Calculated properties

1. am-InGaZnO$_{4}$, H atom (neighbours Zn at 1.66 Å (which has 3 O), In at 2.03 Å (5 O); nearest O at 2.49 and 2.69 Å) at an O vacancy holding one H (charge -1; as H on metal; the missing O was bonded to 2 In and 2 Zn; nearest metals Zn at 1.6 Å, Zn at 2.2 Å, In at 2.3 Å, In at 2.6 Å and Zn at 3.1 Å): HSE06 on r2SCAN geometries (remark: such values missed their lab check, which had only other elements; a learned potential made the glass; it may ionize in a larger cell; metals trap two of the electrons, and in HSE06 such forms are almost never as stable as charge +1; includes a lasting rearrangement of the glass) C_Q(²H) 0.047 MHz, asymmetry η$_{Q}$ of the quadrupole coupling tensor 0.67